DFT results

[HSE06] CaRu6P4 in No. 187, neutral N_i center, 33-atom supercell, referenced to the pure elements (remark: doubtful: it includes the strain energy of another functional's geometry): defect formation energy = 1.87 eV
[MACE-MPA-0 (machine-learned potential)] AuAsTe in No. 62, neutral As_i center, 24-atom supercell, referenced to the pure elements: defect formation energy = 1.03 eV
[LDA] NbW3S3Se5 in P3m1, neutral Nb-on-W antisite (site 3 of 3), 36-atom cell, from the pure elements (remark: doubtful: it includes the strain energy of another functional's geometry): defect formation energy = -0.85 eV
[r2SCAN] Sc2GaAlN4 in No. 6, neutral Vac_Sc center (site 1 of 2), 32-atom supercell, referenced to the pure elements: defect formation energy = 9.47 eV
[LDA] Cu6SnO8 in Fm-3m, neutral O vacancy, 30-atom cell, from the pure elements (remark: doubtful: it includes the strain energy of another functional's geometry): defect formation energy = 2.65 eV
[r2SCAN+rVV10] AuCu6Sn5 in No. 187, neutral Sn_i center, 36-atom supercell, referenced to the pure elements: defect formation energy = -0.01 eV
[PBEsol] Rb4K2Fe2O5 in Cm, neutral O vacancy (site 2 of 3), 26-atom cell, from the pure elements (remark: doubtful): defect formation energy = 4.74 eV
[HSE06] Sr7Au3 in No. 186, neutral Vac_Sr center (site 2 of 3), Sr-rich environment, 40 atoms per supercell (remark: doubtful: it includes the strain energy of another functional's geometry): defect formation energy = 1.51 eV
[PBEsol] Fr2LiInCl6 in No. 225, neutral Vac_Li center, 40-atom supercell, referenced to the pure elements: defect formation energy = 4.29 eV
[MS-PBEl] CuAlF6 in R-3, neutral Cu vacancy, 32-atom cell, from the pure elements (remark: doubtful: it includes the strain energy of another functional's geometry): defect formation energy = 9.52 eV
[PBEsol] UPdGa in No. 157, neutral Vac_Ga center, 27-atom supercell, referenced to the pure elements: defect formation energy = 2.22 eV
[PBEsol] TiSn3S7Se in No. 160, neutral Vac_S center (site 1 of 3), 24-atom supercell, referenced to the pure elements: defect formation energy = 0.99 eV
[r2SCAN] BaInGe in No. 156, neutral Ge_In center, 27-atom supercell, referenced to the pure elements: defect formation energy = 0.26 eV
[r2SCAN] Hf3TiC2N2 in No. 123, neutral Vac_C center (next to 6 Hf), 32-atom supercell, referenced to the pure elements: defect formation energy = 2.24 eV
[r2SCAN] Au4AlP10 in No. 160, neutral Vac_P center (site 3 of 4), 30-atom supercell, referenced to the pure elements: defect formation energy = 1.29 eV
[LDA] Ag2GeTe3 in No. 8, neutral Ag_i center, 30-atom supercell, referenced to the pure elements (remark: doubtful: it includes the strain energy of another functional's geometry): defect formation energy = 0.44 eV